At the r²SCAN+D3(BJ)+SOC level, La₂Ag₂O₅ (space group C2/m, No. 12) (pressure: 2 GPa) shows a DOS within ~0.2 eV of E_F of 0.263 states/eV per atom.
At the LDA level, Nb₃TiRh₂ (space group P4mm, No. 99) shows a DOS within ~0.2 eV of E_F of 0.944 states/eV per atom.
At the HISS+SOC level, HfZrMo₂ (space group P4/mmm, No. 123) (lattice fixed to that of HfTaMo₂) shows a DOS within ~0.2 eV of E_F of 1.178 states/eV per atom and a mean magnitude of the group velocity on the Fermi surface of 4.734 10⁵ m/s.
At the mBEEF level, L12 Au₃Cu (biaxial ε_∥ = -1%, (110) plane) (remark: doubtful: the k-mesh, or the interpolation on it, may be too coarse) shows a DOS within ~0.2 eV of E_F of 0.290 states/eV per atom and a mean magnitude of the group velocity on the Fermi surface of 8.544 10⁵ m/s.